Simulation summary

Co<sub>2</sub>La<sub>2</sub>O<sub>3</sub>Se<sub>2</sub> [I4/mmm, No. 139], ferromagnetic
functional: PBE
remark: doubtful: it includes the strain energy of another functional's geometry
ΔE<sub>f</sub>: -1.84 eV per atom

V<sub>2</sub>HfCaO<sub>8</sub> [I-4m2, No. 119]
functional: PBE+U
ΔE<sub>f</sub>: -3.01 eV per atom

ScTiLa<sub>2</sub>O<sub>6</sub> [P4/mmm, No. 123]
functional: r2SCAN
remark: doubtful: it includes the strain energy of another functional's geometry
ΔE<sub>f</sub>: -3.59 eV per atom

Sn<sub>4</sub>SSe<sub>3</sub> [Pmm2, No. 25]
functional: PET-OMAD-S (machine-learned potential)
remark: doubtful: it includes the strain energy of another functional's geometry
ΔE<sub>f</sub>: -0.44 eV per atom